Mg3Mn2SnBr18 (P-1, triclinic) was studied in DFT-HSE06 (remark: doubtful: it includes the strain energy of another functional's geometry), where its energy of mixing from MgSnBr6 and MgMnBr6 in the R-3 structure equals 3.092 meV/atom.